Calculated properties

## triclinic C₂₀H₂₀N₂O₈Zn [P1̄]
r2SCAN+rVV10 results
single-crystal elastic constant C11: 30.6 GPa
single-crystal elastic constant C12: 12.9 GPa
single-crystal elastic constant C13: 18.3 GPa
single-crystal elastic constant C22: 26.0 GPa
single-crystal elastic constant C23: 23.8 GPa
single-crystal elastic constant C33: 71.2 GPa

## CsLiMgS2 [C2/m]
r2SCAN+rVV10 shifted to the HSE06 gap results
n_∞: 1.94
high-frequency dielectric constant: 3.78
refractive index at a wavelength of 589 nm: 2.00
long-wavelength birefringence: 0.013
optical birefringence at 589 nm: 0.013
V-number: 24

## monoclinic Mg₄Cu₂Zn₃ [C2/m]
DFT (r2SCAN) results
incompressibility: 65 GPa

## Tl3Re2NBr10 [I4/mmm]
r2SCAN+rVV10 results
number of electrons in occupied 6s states per Tl atom: 2.0
mean energy of the filled thallium 6s states measured from the valence band edge: -3.65 eV
number of electrons in occupied 6p states per Tl atom: 0.6
mean energy of the filled thallium 6p states measured from the valence band edge: -2.36 eV
number of electrons in occupied 5d states per Re atom: 5.0
mean energy of the filled rhenium 5d states measured from the valence band edge: -3.31 eV